Simulation summary

- intermetallic Hf₅ZrZn₆(001) (Cmmm): RPBE RPBE ΔE_ads(*Cl) -2.71 eV, RPBE Ead(OH) -2.22 eV, relative adsorption energy Ead(Cl) − Ead(OH) at the RPBE level -0.49 eV
- intermetallic MgAgAl(110) (Cmcm): RPBE RPBE ΔE_ads(*Cl) -1.53 eV, RPBE Ead(OH) -1.31 eV, relative adsorption energy Ead(Cl) − Ead(OH) at the RPBE level -0.22 eV
- titanium vanadium aluminum germanide (Ti₄VAl₁₀Ge₅) (I4/m), (312)-oriented surface, slab: large: RPBE RPBE ΔE_ads(*Cl) -1.18 eV, RPBE Ead(OH) -0.93 eV, relative adsorption energy Ead(Cl) − Ead(OH) at the RPBE level -0.25 eV
- TiGeSb(001) (P4/nmm), slab: large: RPBE RPBE ΔE_ads(*Cl) -0.46 eV
- Ni₄GeSi₃(001) (Pm), slab: large: RPBE RPBE ΔE_ads(*Cl) -1.27 eV, RPBE Ead(OH) -1.12 eV, relative adsorption energy Ead(Cl) − Ead(OH) at the RPBE level -0.15 eV
- Mg3Ag (P63/mmc), (0001) surface: RPBE RPBE ΔE_ads(*Cl) -1.69 eV, RPBE Ead(OH) -1.51 eV, relative adsorption energy Ead(Cl) − Ead(OH) at the RPBE level -0.18 eV
- Ni2Ge (Pnma), slab: large: RPBE RPBE ΔE_ads(*Cl) -0.80 eV
- intermetallic MgAu₃(114) (I4/mmm): RPBE RPBE ΔE_ads(*Cl) -0.64 eV
- intermetallic WAl₆(100) (Cmcm), slab: large: RPBE RPBE ΔE_ads(*Cl) -1.39 eV, RPBE Ead(OH) -1.09 eV, relative adsorption energy Ead(Cl) − Ead(OH) at the RPBE level -0.29 eV
- tungsten rhenium aluminum germanide (WReAl₂Ge₂) (P4mm), (001)-oriented surface, slab: large: RPBE RPBE ΔE_ads(*Cl) -1.95 eV, RPBE Ead(OH) -1.45 eV, relative adsorption energy Ead(Cl) − Ead(OH) at the RPBE level -0.50 eV
- titanium nitride (Ti₂₃N₃₀) (C2/m), (001)-oriented surface, slab: large: RPBE RPBE ΔE_ads(*Cl) 0.07 eV
- intermetallic CuBe₇Zn₄(0001) (R3̄m): RPBE RPBE ΔE_ads(*Cl) -1.56 eV, RPBE Ead(OH) -1.73 eV, relative adsorption energy Ead(Cl) − Ead(OH) at the RPBE level 0.17 eV
- thallium rhodium oxide (TlRh₂O₄) (Pmmn), (010)-oriented surface, slab: large: RPBE (remark: relaxed again to a volume 8% larger than its try's) RPBE ΔE_ads(*Cl) -0.22 eV
- titanium tin telluride (TiSnTe) (P4/nmm), (001)-oriented surface, slab: large: RPBE RPBE ΔE_ads(*Cl) -0.46 eV
- Ni6SnSb (Pmm2), (010) surface, slab: large: RPBE RPBE ΔE_ads(*Cl) -0.99 eV
- C36 TaZn₂(0001), slab: large: RPBE RPBE ΔE_ads(*Cl) -2.12 eV, RPBE Ead(OH) -1.67 eV, relative adsorption energy Ead(Cl) − Ead(OH) at the RPBE level -0.44 eV